DFT results

* vapor-phase conversion of SnH(CH3)3 and BH3 into SnH2(CH3)2 and BH2CH3 by exchange of ligands: ωB97X-D3(BJ) Sn-H distance (new bond in the first product) 1.71 Å, Sn-H Mayer bond order (new bond in the first product) 0.94, Hirshfeld charge on the Sn in the first product 0.43 e, B-C distance (new bond in the second product) 1.56 Å, B-C Mayer bond order (new bond in the second product) 1.16, Hirshfeld charge on the B in the second product 0.18 e